compound, symmetry, case, expt., functional, result
GdMgBO4, Pnma, interstitial H (H_i), -, DFT (r2SCAN), binding energy of one added H atom -2.83 eV; volume that one added H atom takes up 4.1 Å³; change of the cell's net moment with one H atom added 1 μB
Pt2OS, P-4m2, -, -, hybrid DFT (HSE06), theoretical band gap 1.37 eV
WOs3 (0001), P63/mmc, slab: large, -, RPBE, adsorption energy of N by RPBE -1.34 eV; adsorption energy of O by RPBE -0.66 eV; adsorption energy of N less that of O by RPBE -0.68 eV
CuHgTeBr, Pmma, -, -, DFT (r2SCAN), shear modulus 10 GPa; Young's modulus 27 GPa
LaPrHo2Sb2Se2, I4/mmm, -, -, DFT (PBEsol), shear modulus 40 GPa; Young's modulus 100 GPa
SrCa2F6, P-3m1, -, -, DFT (r2SCAN), volume 14.3 Å³/atom
Ni2GaSi3 (021), C2221, no spin, -, DFT (r2SCAN), surface energy 1.42 J/m2
Lu2CdSe4 (101), Pnma, -, -, r²SCAN+rVV10, surface energy 0.73 J/m2
Na3Mg4Au3Sb2O12, C2/m, -, -, DFT (r2SCAN), bulk modulus 116 GPa
InNHCl, Pm, -, -, HSE06+D3, net moment 0.00 μB/atom
La2Se3, I-42d, -, "La2Se3 (cubic, I-43d): formation enthalpy -933 kJ/mol (298 K)", r²SCAN+rVV10, energy of formation -2.35 eV/atom
TlPO3 (100), P21/c, -, -, DFT (r2SCAN), ionization energy 6.75 eV